Simulation summary

Formula; Symmetry; System; Method; Remark; Formation enthalpy [eV]
RbGaBiH; P3m1; neutral Ga vacancy, 36-atom cell, from the pure elements; DFT-PBEsol; doubtful; 1.27
KTlCl2; R-3m, rhombohedral; neutral Vac(Tl), 28-atom cell, from the pure elements; mBEEF; doubtful: it includes the strain energy of another functional's geometry; 2.93
CuTiGe; P63mc, hexagonal; neutral Cu(Ge), 36-atom cell, from the pure elements; DFT-HSE06; doubtful: it includes the strain energy of another functional's geometry; 1.14
In4Ga3P3As4; Cm; neutral P-on-Ga antisite (site 1 of 3), 42-atom cell, from the pure elements; DFT-PBEsol; doubtful: it relaxed to a cell whose proportions differ from the given one's by over 8%; 2.15
RaB2SnO6; R-3, rhombohedral; neutral Vac(Sn), 40-atom cell, from the pure elements; DFT-r2SCAN; doubtful: the cell's symmetry or starting geometry may have kept it from a lower structure; 12.31
Pt4Sn; C2/c, monoclinic; neutral Vac(Sn), 30-atom cell, Pt-rich; PET-OMAD-S (machine-learned potential); doubtful: it relaxed to a cell whose proportions differ from the given one's by over 8%; 1.79
ZrTiPt2Si2; R3m, rhombohedral; neutral Vac(Pt) (next to 4 Si, 3 Ti and 1 Zr), 24-atom cell, from the pure elements; rSCAN; doubtful: it includes the strain energy of another functional's geometry; 3.71
CaLaRh2; P4/mmm, tetragonal; neutral Vac(Ca), 32-atom cell, from the pure elements; r2SCAN+SOC; -; 2.61
Mg2SnSiN4; P21; neutral N vacancy (site 1 of 4), 32-atom cell, from the pure elements; mBEEF; doubtful: it includes the strain energy of another functional's geometry; 2.37
Ga2Al5P7; Imm2, orthorhombic; neutral Al(i), 28-atom cell, from the pure elements; DFT-HSE06; doubtful: it includes the strain energy of another functional's geometry; 4.49
PdNb2Se6; C2/m, monoclinic; neutral Vac(Se) (site 2 of 3), 27-atom cell, from the pure elements; DFT-HSE06; doubtful: it includes the strain energy of another functional's geometry; 2.20
BSF; Amm2, orthorhombic; neutral Li(i), 24-atom cell, from the pure elements; rVV10; -; -0.54